Simulation summary

1. orthorhombic La₂RhIrGa₄ in Amm2: r2SCAN meta-GGA E_form -0.80 eV/atom
2. monoclinic C₉H₇NO₂ in P2₁: r2SCAN+rVV10 E_form -0.23 eV/atom
3. KP15 in P-1: r2SCAN+rVV10 E_form -0.13 eV/atom
4. tetragonal CsK₂PaF₈ in I4̄m2: r2SCAN meta-GGA E_form -3.63 eV/atom
5. FeNi5As in P4/mmm: r2SCAN meta-GGA E_form -0.14 eV/atom
6. monoclinic Tl₃TbTm₂Se₆ in C2/m: r2SCAN+rVV10 E_form -1.60 eV/atom
7. monoclinic Zr₂Ta₄Sn₃C₃ in C2/c: r2SCAN meta-GGA E_form -0.56 eV/atom
8. tetragonal NiPt₄Zn₃ in I4/mmm: r2SCAN meta-GGA E_form -0.50 eV/atom
9. orthorhombic Rb₅CuO₂(CO₃) in Pmm2: r2SCAN meta-GGA E_form -1.47 eV/atom
10. tetragonal LaEuIr₂B₂N₂ in P4mm: r2SCAN meta-GGA E_form -1.16 eV/atom
11. cubic CaCu₃Ga₂Ru₂O₁₂ in Pn3̄: r2SCAN meta-GGA E_form -1.50 eV/atom
12. triclinic RaCuP₂O₇ in P1̄: r2SCAN+U E_form -2.52 eV/atom
13. Co2NpBr8 in C2/m: r2SCAN+U+rVV10 E_form -1.01 eV/atom
14. tetragonal YScPt₂ in P4/mmm: r2SCAN meta-GGA E_form -1.28 eV/atom
15. Ba3Au2In4 in C2/m: r2SCAN meta-GGA E_form -0.67 eV/atom
16. monoclinic ordered RbBa₀.₅Ca₀.₅Br₃ in P2₁/c: r2SCAN+rVV10 E_form -2.23 eV/atom